Simulation summary

DFT (LDA) gives In$_{4}$Sb$_{2}$Se$_{9}$ (Cm, No. 8) a volume of 25 Å3/atom.

hybrid DFT (HSE06) gives Fe$_{5}$Ge$_{2}$Si (Fmmm, No. 69) (remark: not the ground state) a total magnetic moment per atom of 0.0 Bohr magnetons per atom.